Compound, Symmetry, Method, Remark, "Residual resistivity per at.% excess Cu in the dilute limit, with Cu_Al antisite defects [uOhm cm]", "Residual resistivity per at.% excess Al in the dilute limit, with Al_Cu antisite defects [uOhm cm]"
tetragonal CuAl2, No. 140, PBEsol + defect scattering theory, not checked against measurements, 2.32, 1.25